Relaxed structures from a DFT study of the aqueous equilibrium [Ti(H2O)6]³⁺ + C2H4O7P2⁴⁻ ⇌ [Ti(C2H5O7P2)(OH)(H2O)3]⁻ + 2 H2O; ligand, in any protonation state: 1-hydroxyethane-1,1-diphosphonate

They can include metastable forms and fragments. Learned potentials proposed many of the starting structures.

A dissolved species (2 C, 12 H, 11 O, 2 P and 1 Ti atoms, charge -1, doublet), relaxed in B3LYP-D4 in a continuum of water:
28
pbc="F F F"
Ti -1.048 1.57 0.22
O 0.956 1.31 0.372
P 1.759 0.187 1.092
O 1.087 -0.165 2.429
O 3.228 0.498 1.164
C 1.473 -1.365 0.063
C 2.716 -1.808 -0.705
O 1.07 -2.423 0.956
P 0.06 -1.116 -1.093
O -1.081 -0.435 -0.329
O 0.445 -0.433 -2.374
O -0.408 -2.608 -1.467
H 3.053 -1.021 -1.393
H 3.529 -2.025 0.002
H 2.507 -2.717 -1.29
O -1.216 0.956 2.244
O -0.723 1.931 -1.915
O -1.314 3.389 0.535
O -3.211 1.33 -0.131
H -0.356 0.459 2.467
H 0.82 -1.985 1.795
H -0.519 -3.179 -0.686
H -1.958 0.383 2.49
H -1.533 2.036 -2.439
H -0.263 1.127 -2.282
H -1.791 4.062 0.031
H -3.808 1.625 0.576
H -3.473 0.417 -0.333

A dissolved species (2 C, 10 H, 10 O, 2 P and 1 Ti atoms, charge -1, doublet), relaxed in B3LYP-D4 in a continuum of water:
25
pbc="F F F"
Ti 1.105 -1.229 -0.086
O -0.516 -1.212 -1.369
P -1.556 -0.834 -0.264
O -0.707 -1.08 1.025
O -2.897 -1.485 -0.339
C -1.657 1.019 -0.418
C -2.929 1.598 0.189
O -1.635 1.367 -1.813
P -0.137 1.728 0.377
O 1.037 0.853 -0.085
O 0.001 3.193 0.144
O -0.351 1.478 1.955
H -3.024 1.319 1.247
H -2.926 2.696 0.116
H -3.805 1.212 -0.353
O 2.607 -0.958 -1.616
O 1.471 -3.036 0.185
O 2.595 -0.788 1.489
H -0.985 0.796 -2.259
H -0.487 0.514 2.099
H 2.668 -1.62 -2.323
H 3.521 -0.767 -1.349
H 2.291 -3.494 0.413
H 3.359 -1.381 1.573
H 2.956 0.113 1.465

A dissolved species (2 C, 14 H, 12 O, 2 P and 1 Ti atoms, charge -1, doublet), relaxed in B3LYP-D4 in a continuum of water:
31
pbc="F F F"
Ti -0.431 -1.853 0.304
O -1.65 1.288 1.406
P -0.888 2.153 0.423
O -0.175 3.381 0.919
O -1.954 2.681 -0.684
C 0.344 1.113 -0.51
C 0.522 1.647 -1.941
O -0.078 -0.218 -0.552
P 1.983 1.151 0.376
O 1.808 0.84 1.845
O 2.471 2.682 0.211
O 2.94 0.256 -0.372
H 0.749 2.721 -1.955
H -0.404 1.478 -2.508
H 1.34 1.108 -2.441
O -0.857 -2.915 -1.577
O -0.62 -3.478 1.279
O -0.151 -0.82 2.253
O -2.541 -1.162 0.553
O 1.789 -2.245 -0.021
H -2.617 2.015 -0.932
H 1.738 3.269 0.513
H -0.115 -3.028 -2.194
H -1.6 -2.596 -2.113
H -0.518 -3.613 2.23
H 0.708 -0.308 2.196
H -0.793 -0.071 2.198
H -2.433 -0.204 0.79
H -3.084 -1.179 -0.251
H 2.232 -2.699 0.712
H 2.285 -1.394 -0.158

A dissolved species (2 C, 14 H, 12 O, 2 P and 1 Ti atoms, charge -1, doublet), relaxed in B3LYP-D4 in a continuum of water:
31
pbc="F F F"
Ti -1.025 -0.028 -2.207
O 1.966 -0.913 0.55
P 1.84 0.5 1.069
O 3.094 0.701 2.06
O 1.797 1.632 0.076
C 0.304 0.611 2.112
C 0.545 0.174 3.555
O -0.151 1.972 2.139
P -1.027 -0.422 1.328
O -1.132 0.044 -0.111
O -0.436 -1.921 1.371
O -2.283 -0.4 2.135
H 0.936 -0.852 3.597
H 1.271 0.846 4.035
H -0.397 0.21 4.121
O 0.358 1.594 -2.108
O -0.552 -0.263 -4.089
O -2.116 -1.928 -2.202
O 0.716 -1.358 -1.774
O -2.59 1.031 -2.355
H -3.107 1.244 -1.564
H 0.939 1.618 -1.288
H -0.816 -1.093 -4.514
H 1.358 -1.394 -2.499
H -2.551 -2.164 -1.367
H 1.238 -1.19 -0.944
H 0.494 -1.913 1.038
H -0.048 2.349 1.248
H 0.929 1.765 -2.873
H 3.225 1.618 2.358
H -2.779 -2.071 -2.897

A dissolved species (2 C, 12 H, 11 O, 2 P and 1 Ti atoms, charge -1, doublet), relaxed in B3LYP-D4 in a continuum of water:
28
pbc="F F F"
Ti 1.845 -0.162 0.075
O -0.971 -0.192 -2.097
P -1.157 -0.933 -0.762
O -2.128 -2.08 -0.777
O 0.241 -1.344 -0.217
C -1.733 0.366 0.458
C -3.237 0.603 0.358
O -1.381 -0.122 1.776
P -0.776 1.919 0.166
O 0.7 1.515 0.21
O -1.169 3.028 1.083
O -1.154 2.323 -1.339
H -3.779 -0.325 0.59
H -3.552 1.384 1.068
H -3.519 0.926 -0.655
O 3.542 0.581 0.303
O 1.353 -0.427 2.175
O 2.862 -2.126 -0.053
O 1.718 0.102 -2.087
H -1.832 0.423 2.443
H -1.103 1.489 -1.892
H 4.447 0.242 0.304
H 1.554 -1.294 2.562
H 0.367 -0.34 2.202
H 2.287 -2.829 -0.398
H 3.672 -2.164 -0.587
H 2.157 -0.582 -2.616
H 0.743 0.018 -2.291

A dissolved species (2 C, 12 H, 11 O, 2 P and 1 Ti atoms, charge -1, doublet), relaxed in B3LYP-D4 in a continuum of water:
28
pbc="F F F"
Ti -1.548 -0.637 -0.136
O 0.676 1.784 1.272
P 1.052 0.313 1.525
O 1.792 0.039 2.805
O -0.225 -0.574 1.383
C 2.087 -0.215 0.063
C 3.531 0.262 0.188
O 2.115 -1.652 -0.01
P 1.312 0.433 -1.489
O -0.152 -0.029 -1.485
O 2.08 0.086 -2.721
O 1.336 2.025 -1.287
H 3.579 1.357 0.272
H 3.99 -0.176 1.086
H 4.116 -0.045 -0.692
O -1.523 -2.463 -0.537
O -3.094 -0.83 1.364
O -1.769 1.541 0.279
O -3.085 -0.205 -1.603
H 1.213 -1.995 0.105
H 1.06 2.22 -0.345
H -1.432 -2.823 -1.43
H -3.967 -1.179 1.124
H -2.86 -1.238 2.214
H -2.476 1.766 0.903
H -0.909 1.808 0.719
H -2.898 0.491 -2.253
H -4.001 -0.064 -1.316

A dissolved species with 12 outer waters (2 C, 36 H, 23 O, 2 P and 1 Ti atoms, charge -1, doublet), relaxed in B3LYP-D4 in a continuum of water:
64
pbc="F F F"
Ti 1.214 0.189 0.12
O -1.183 -0.322 -2.55
P -1.544 -0.907 -1.18
O -2.399 -2.152 -1.2
O -0.242 -1.129 -0.364
C -2.422 0.44 -0.235
C -3.89 0.551 -0.644
O -2.294 0.093 1.156
P -1.508 2.021 -0.543
O -0.048 1.743 -0.206
O -2.106 3.198 0.171
O -1.649 2.266 -2.117
H -4.413 -0.384 -0.396
H -4.378 1.38 -0.109
H -3.99 0.729 -1.724
O 2.713 1.234 0.698
O 0.318 0.048 2.067
O 2.454 -1.607 0.294
O 1.562 0.249 -1.999
H -2.692 0.804 1.722
H -1.432 1.409 -2.578
H 3.184 1.019 1.519
H 0.546 -0.762 2.609
H -0.649 -0.011 1.858
H 1.939 -2.433 0.438
H 2.992 -1.729 -0.53
H 2.221 -0.415 -2.303
H 0.706 0.056 -2.448
O 3.768 -1.355 -2.038
H 4.319 -0.57 -1.78
H 4.32 -1.928 -2.59
O -2.986 2.267 2.662
H -2.117 2.29 3.127
H -2.81 2.783 1.845
O -2.9 -0.383 -4.65
H -2.415 -0.737 -5.41
H -2.242 -0.367 -3.909
O 0.412 -3.377 0.946
H 0.019 -2.564 0.544
H -0.073 -4.089 0.476
O -4.322 -2.341 -3.173
H -3.943 -1.693 -3.804
H -3.675 -2.316 -2.43
O 2.305 3.928 0.531
H 2.481 2.955 0.61
H 3.051 4.357 0.975
O -0.129 4.437 1.768
H 0.729 4.28 1.307
H -0.813 4.076 1.163
O 4.789 0.964 -1.105
H 4.062 1.101 -0.446
H 5.604 0.941 -0.582
O 1.039 -2.163 3.383
H 2.007 -2.004 3.304
H 0.825 -2.774 2.644
O -1.378 -4.663 -0.789
H -1.767 -3.765 -0.944
H -2.105 -5.19 -0.424
O -0.336 2.389 3.605
H 0.002 1.604 3.128
H -0.183 3.142 2.983
O 3.658 -1.376 2.797
H 4.393 -1.999 2.9
H 3.4 -1.436 1.851

A dissolved species with 12 outer waters (2 C, 36 H, 23 O, 2 P and 1 Ti atoms, charge -1, doublet), relaxed in B3LYP-D4 in a continuum of water:
64
pbc="F F F"
Ti 1.439 0.1 -0.195
O -1.225 -0.096 -2.567
P -1.49 -0.752 -1.214
O -2.446 -1.923 -1.244
O -0.138 -1.134 -0.54
C -2.184 0.589 -0.111
C -3.683 0.771 -0.346
O -1.916 0.223 1.259
P -1.227 2.127 -0.463
O 0.238 1.746 -0.302
O -1.669 3.296 0.372
O -1.531 2.457 -1.995
H -4.215 -0.145 -0.053
H -4.071 1.61 0.251
H -3.895 0.973 -1.405
O 3.05 1.116 0.117
O 0.832 -0.087 1.844
O 2.688 -1.687 -0.048
O 1.542 0.208 -2.324
H -2.296 0.912 1.863
H -1.419 1.603 -2.506
H 3.516 1.018 0.962
H 0.899 -1.003 2.223
H -0.136 0.097 1.816
H 2.425 -2.485 -0.565
H 3.578 -1.461 -0.397
H 2.048 -0.533 -2.757
H 0.611 0.151 -2.65
O 2.672 3.819 -0.021
H 2.825 2.839 0.015
H 3.513 4.215 0.25
O 0.129 -3.692 0.303
H 0.025 -2.756 -0.007
H -0.803 -3.995 0.404
O 4.798 -0.463 -1.374
H 4.342 0.292 -0.933
H 5.731 -0.405 -1.118
O 0.517 4.561 1.575
H 1.283 4.282 1.02
H -0.264 4.127 1.162
O 0.267 7.283 1.427
H 0.51 7.611 2.306
H 0.358 6.298 1.493
O -2.63 -3.882 0.631
H -2.631 -3.186 -0.073
H -2.537 -3.354 1.457
O 0.686 -2.625 2.741
H 0.602 -3.158 1.909
H 1.319 -3.089 3.309
O -2.768 2.377 2.708
H -2.174 2.542 3.456
H -2.386 2.892 1.958
O 2.035 -3.889 -1.607
H 2.642 -4.629 -1.45
H 1.264 -4.047 -1.009
O -4.664 -1.869 -2.81
H -4.428 -2.36 -3.611
H -3.842 -1.881 -2.259
O 3.104 -1.771 -3.263
H 2.747 -2.542 -2.777
H 3.839 -1.443 -2.703
O -2.121 -2.133 2.761
H -2.11 -1.334 2.19
H -1.173 -2.326 2.913
